At the B2GP-PLYP-D3(BJ)//ωB97X-D3(BJ) level, the gas-phase dissociative ionization e⁻ + GaHBr → GaH⁺ + Br + 2 e⁻ (remark: not checked against measurements) shows a thermochemical reaction threshold ΔE(0 K) of 10.75 eV.